At the PBEsol level, K2NbCl2Br4 in C2/m shows an E_f of -1.5 eV/atom. According to MS2, PdAl2 in Fm-3m, #225 (remark: doubtful: the run may have ended in a false, metastable or unconverged electronic or spin state) has a DOS near E_F (about ±0.4 eV) of 1.354 states/eV per atom. At the HSE06 level, In2SeS in P4/nmm, #129 (4 + 4 superlattice) shows a V/N of 24 Å³ per atom. At the HSE06 level, alpha-AgGaO2 shows an E_f of -1.3 eV/atom. According to RPA@r2SCAN, NiPtAl4 in P4/mmm (1 + 1 superlattice) has an E_f of -0.6 eV/atom. At the r2SCAN level, LiTaO2 in P63/mmc (remark: doubtful) shows a m_e* of 1.63 mₑ. At the PBEsol level, Zr4CuP in P4/mcc, #124 shows a V/N of 18 Å³ per atom. According to rVV10, α-PtO2 in P-3m1 has a m_e* of 0.86 mₑ. At the HSE06 level, TaNbPd2 in Pmma (1 + 1 superlattice) shows an E_f of -0.5 eV/atom. According to HISS, LaCd3 in Fm-3m, #225 has a V/N of 25 Å³ per atom. At the HSE06 level, LaAg2AlIn in I4mm, #107 (1 + 1 superlattice) shows a DOS near E_F (about ±0.4 eV) of 0.483 states/eV per atom. According to PBEsol+DMFT, Zr4CoRh in P4/nmm (2 + 2 superlattice) has a largest screened d-shell local moment in the paramagnetic phase of 0.661 Bohr magnetons, a largest equal-time local magnetic moment of any d shell of 1.551 Bohr magnetons and a ratio of the quasiparticle effective mass to the band mass of 1.479. At the PET-OMAD-S (machine-learned potential) level, Zr6CdIn in F4132 (2 + 2 superlattice) shows an E_f of -0.2 eV/atom. According to MS2, HfPdNiGa in F-43m has a computed electronic band gap of 0.0 eV. At the r2SCAN level, Rb2TiCl5 in P4/mmm, #123 shows a DOS near E_F (about ±0.4 eV) of 0.275 states/eV per atom, a spin polarization around the Fermi energy of 99.99 % and a largest single-site spin moment (m_max) of 0.875 Bohr magnetons. At the PET-OMat-S (machine-learned potential) level, SrMg2Ge2 in I4/mmm, #139 shows a bulk modulus B_0 of 44 GPa. According to r2SCAN+D3(BJ), an atomically thin sheet of NbSeTe (two layers, parallel, Se over a hollow) has a cell length a of 3.574 Å, a mean nearest-neighbour (NN) spacing of 2.665 Å, a vertical distance between the top and bottom atoms of 10.18 Å and a spacing d between monolayer centers in the bilayer of 6.705 Å. At the r2SCAN+rVV10 level, KNaNb2O6 in P4mm (2 + 2 superlattice) shows an optical reflectivity at a wavelength of 589 nm of 17.06 %, a refractive index n (λ = 589 nm) of 2.407, an optical extinction coefficient at a wavelength of 589 nm of 0.000, a refractive index n (λ = 193 nm) of 1.017 and an optical extinction coefficient at a wavelength of 193 nm of 1.268. Measurements on Na0.5K0.5NbO3 (alloy, Amm2) find a refractive index of 2.23 (film, at 670 nm, along c, 298 K, approximate value, waveguide refractometry). According to r2SCAN, CsRbZn2SbP in P-3m1, #164 (2 + 2 superlattice) has a crystallographic density D_x of 4.424 g/cm^3, a mean nearest-neighbour (NN) spacing of 2.932 Å, a cell length a of 4.356 Å, a c of 22.93 Å, an average distance from P to its 3 nearest neighbors of 2.515 Å and an average distance from Sb to its 3 nearest neighbors of 2.515 Å. According to SOGGA, TaNbRu2Co2Al2 in P-4m2 (1 + 1 superlattice) has a V/N of 14 Å³ per atom. According to HSE06, NiAgIn4 in P4/nbm, #125 (1 + 1 superlattice) has a DOS near E_F (about ±0.4 eV) of 0.359 states/eV per atom. According to HSE06, CuPt-ordered AlGaAs2 in R3m has a V/N of 23 Å³ per atom. At the PBEsol level, D022 NbAl3 shows a computed electronic band gap of 0.0 eV. As measured, NbAl3 (phase not stated) has a band gap of 0 eV (metallic, no gap). At the PBEsol level, LaAuIn3 in I4mm shows an E_f of -0.5 eV/atom.